First-principles data

| Compound | Symmetry | Theory | Remark | Result |
|---|---|---|---|---|
| Sc5InN6 | C2/m | PBE | - | hole conductivity effective mass (directional harmonic mean) 0.459 mₑ; Hill-averaged shear modulus GH 134.6 GPa; Young's modulus E in the Hill approximation 327.1 GPa |
| zinc fluoride | No. 180 | PBE+D3(BJ) | - | hole conductivity effective mass (directional harmonic mean) 2.083 mₑ |
| RbKSn2O3 | No. 166 | PBEsol | - | hole conductivity effective mass (directional harmonic mean) 0.227 mₑ |
| Ru2Sb2TeS | No. 4 | PBEsol | - | hole conductivity effective mass (directional harmonic mean) 0.797 mₑ |
| ZnCdIn4O8 | No. 216 | r2SCAN | doubtful | hole conductivity effective mass (directional harmonic mean) 2.808 mₑ |
| BiSbSTe2 | No. 160 | r²SCAN+rVV10 | - | hole conductivity effective mass (directional harmonic mean) 0.107 mₑ |
| In2AlPAs2 | No. 156 | revPBE | - | hole conductivity effective mass (directional harmonic mean) 0.103 mₑ |
| Pb2BiSb3O6S6 | No. 1 | LAK | - | hole conductivity effective mass (directional harmonic mean) 1.633 mₑ |